## clean Ti(0001), ordered monolayer of the carboxylic acid C5H10O2 (R-COOH → RCOO* + ½ H2, R = butyl), 5.39 molecules/nm², 2 per cell
optB88-vdW on rev-vdW-DF2 geometries results
remark: this kind of calculation missed its lab check; r2SCAN+rVV10's magnetism here may be an artefact; such changes were mostly too negative; noisy by about 0.05 eV; a carboxylate has bent over, and binds through its carbon too; without spin, though the layer may be magnetic
work function change upon coating: -1.35 eV

## Y atom dissolved interstitially in amorphous AlN, charge state +1, averaged over cells
r2SCAN results
remark: a learned potential made the glass
total magnetisation at the diffusion saddle point: 0.0 μ_B
d_min(Y–X), X = any atom, migration saddle point: 2.15 Å
E_strain of the glass (transition state of migration): 9.80 eV

## Ru2Si [Pnma], free-standing 0.58 nm diameter [001] nanowire, 15 atoms per repeat, as Ru10Si5, 300 K, current along the wire
PBEsol on rescaled r2SCAN geometries results
remark: not checked against measurements; partly reconstructed from the ideal cut; functionals differ widely on its moments
Sharvin conductance: 1.11 G₀
area-normalized ballistic conductance: 0.327 ×10¹⁵ S/m²
Sharvin conductance per unit area relative to the bulk value: 0.599
conductivity relative to bulk at the same constant relaxation time: 0.222
ratio of majority-spin to total ballistic conductance: 48 %

## cubic TiN [Fm-3m, No. 225], Y diffusing by the vacancy mechanism, Ti-substitutional, in a pair with V_Ti, rich limits at Δμi = 0 or zero vacancy formation energy, whichever is reached first, without other compounds
optB86b-vdW on r2SCAN geometries results
remark: the same calculation in r2SCAN missed its lab check; diffusion in real samples may be far faster
activation energy of diffusion with equilibrium vacancies, Ti-rich: 6.08 eV
activation energy of diffusion with equilibrium vacancies, N-rich: 3.57 eV

## zinc blende GaP, substitutional Zn on the Ga site neighboring a P vacancy (Zn_Ga–V_P), energetically preferred configuration in each charge state
HSE06 results
remark: not checked against measurements
formation energy change ΔE_form at the VBM for defect charge -1 and a -1.5% hydrostatic change in cell volume: -111 meV
formation energy change ΔE_form at the VBM for defect charge -1 and a +1.5% hydrostatic change in cell volume: 90 meV
ΔEf at -2% biaxial strain in the (001) plane, lowest-energy defect orientation, q = -1, EF = E_VBM: -448 meV
ΔEf at +2% biaxial strain in the (001) plane, lowest-energy defect orientation, q = -1, EF = E_VBM: -104 meV
strain-induced shift in formation energy for the lowest-energy defect orientation, uniaxial stress along [110], -1% strain, q = -1, EF = E_VBM: -194 meV
strain-induced shift in formation energy for the lowest-energy defect orientation, uniaxial stress along [110], +1% strain, q = -1, EF = E_VBM: -36 meV

## polar orthorhombic (Pca21) ZrO2 with La on 3.12% of the cation sites and V on 3.12% of the cation sites, stress-free, one quasi-random Zr30LaVO64 cell, single domain, axis 1 the long one and 3 along the polarization as counted from fluorite
r2SCAN+rVV10 results
remark: not checked against measurements
elastic stiffness constant C44: 79 GPa
elastic stiffness constant C55: 71 GPa
elastic stiffness constant C66: 106 GPa

## sellaite (MgF2), Ni interstitial defect (Ni_i)
r2SCAN with HSE06 band edges results
remark: a lower state may be missing; an unsure finite-size correction; such peaks were too low in GaN
vertical emission energy for radiative hole capture by the +1 state: 2.77 eV

## elementary step Si3H8* → SiH3SiHSiH3* + H* on NiSi(111) (Ni/Si termination, PF3 precoverage 2.6 nm⁻²), slab area 1.16 × 10⁻¹⁴ cm² per cell
harmonic transition-state theory on rev-vdW-DF2 results
remark: this method missed its lab check on clean surfaces' barriers; an adsorbed state may be short-lived
log10(k1/s⁻¹), forward step, T = 200 °C: 10.8
log10(k1/s⁻¹), forward step, T = 300 °C: 11.2
log10(k1/s⁻¹), forward step, T = 400 °C: 11.4

## decomposition of surface-bound Si2H6 to surface-bound SiH3SiH2 and H on Mo(321) with 7.2 coadsorbed Cl atoms per nm², slab area 1.11 × 10⁻¹⁴ cm² per cell
RPBE//rev-vdW-DF2 results
remark: the layer rearranges into a higher form than its reference, and a lower one may exist; an adsorbate has partly split; an adsorbed state may be short-lived
reverse barrier height, Eb,rev, from products at infinite separation on the surface: 1.32 eV

## AlN(11-20) (clean surface), reaction AsH3(g) → AsH2* + H* (dissociative adsorption; AsH2 goes to the Al atom and H to the N atom) at two bonded surface atoms (bare Al and bare N), simulation box cross-sectional area: 1.07 nm2
r2SCAN+rVV10 results
remark: its k-points omit Γ, so the gap may be too wide
theoretical thin-slab band gap with surface states for the starting surface: 4.03 eV
theoretical electronic gap of the thin slab model with its surface states in the TS structure: 3.47 eV
theoretical energy gap of the thin slab including surface states with the products bound to the surface: 2.78 eV

## the gas-phase dissociative electron attachment e⁻ + CrCpF → CrCp + F⁻
B2GP-PLYP-D3(BJ)//ωB97X-D3(BJ) results
remark: not checked against measurements
thermochemical threshold at 0 K: 2.25 eV

## tetragonal perovskite TiPbO3, substitutional Cd on the Ti site (Cd_Ti), best-case growth conditions for incorporation, μ_Cd = -1.42 eV and μ_Ti = -8.05 eV with the elemental standard states as zero
r2SCAN with HSE06 band edges results
remark: not checked against measurements
formation energy E_f of the defect with charge 0 for a Fermi level at the top of the valence band: 2.33 eV
formation energy E_f of the defect with charge -2 for a Fermi level at the top of the valence band: 2.94 eV
formation energy with the Fermi level at midgap: -0.12 eV

## hydroxylated m-HfO2(-111) slab with 2.3 singly coordinated and 2.3 bridge-bonded OH groups per nm² of surface, O atom (in C8H10O2Ru; bonded to C) of the adsorbed product of the step Ru(dmbd)(CO)3 → Ru(dmbd)(CO)2* + CO (dmbd = 2,3-dimethylbutadiene), adsorbate coverage of 0.76 per nm²
r2SCAN on r2SCAN+rVV10 geometries results
remark: the product may have lower forms
O Bader charge (ground state): -1.16 e
Q_Bader of O (final state, incl. core-hole charge): -0.69 e
number of electrons gained by the adsorbate on core-hole formation from Bader analysis, which overestimates the charge transfer: 0.13

## oxalic-acid-induced rupture of the Ge-O linkage in the Ge(OH)3-OGe(OH)3 cluster (a model of GeO2) in aqueous solution, 3 additional explicit H₂O, etchant at 1 mol L⁻¹, associative reaction path
r2SCAN-D4/SMD//B3LYP-D4 results
remark: this method missed its lab check
maximum Gibbs energy rise from the reactants or any minimum to a later transition state at 25 °C: 43.1 kJ/mol
log10 of the reaction rate per bond in 1/s from the Eyring equation at 25 °C with 1 M etchant: 5.2

## polar orthorhombic ZrO2 (space group 29) with cation-site Ba at 6.25% and compensating O vacancies on 3.12% of the O sublattice, lattice-matched to the polar phase's (001) plane under 0% biaxial strain, own minimum-energy orientation, cation disorder from a single Zr30Ba2O62 SQS
HSE06 on r2SCAN+rVV10 geometries results
remark: not checked against measurements
theoretical energy gap (counting any defect levels): 5.21 eV

## cubic TaN [Fm-3m, No. 225], freestanding 3.08-nm-thick (100)-oriented thin film, 14-layer slab at 300 K, current in the [011] direction, from site projections within atomic spheres
r2SCAN results
remark: partly reconstructed from the ideal cut
fraction of the ballistic conductance carried by layer 1 from the top (Ta/N): 6.7 %
fraction of the ballistic conductance carried by layer 2 from the top (Ta/N): 7.2 %
fraction of the ballistic conductance carried by layer 3 from the top (Ta/N): 7.4 %
fraction of the ballistic conductance carried by layer 4 from the top (Ta/N): 7.1 %
fraction of the ballistic conductance carried by layer 5 from the top (Ta/N): 7.3 %
fraction of the ballistic conductance carried by layer 6 from the top (Ta/N): 7.2 %